Crystal & Space group & Case & Method & Result \\
\hline
hexagonal InGaO3 & - & under an applied pressure of 6 GPa & LDA & hole effective mass (harmonic mean over directions) 1.566 m0 \\
Mg2CrCo5B2 & No. 127 & - & PBE & E_form -0.16 eV/atom \\